DFT results

Ag2 Au3 In5 Ni2 (Imm2) by PET-OMat-S (machine-learned potential) (remark: doubtful: the cell and its end members may not have kept one structure) → enthalpy of mixing ΔH_mix from the P4/mmm end members NiAu₄Ag and NiIn₄Ag -69.29 meV atom⁻¹
Ag1 Au1 In3 Ni1 (I4/mmm) by PET-OMat-S (machine-learned potential) (remark: doubtful: the cell and its end members may not have kept one structure) → enthalpy of mixing ΔH_mix from the P4/mmm end members NiAu₄Ag and NiIn₄Ag -30.05 meV atom⁻¹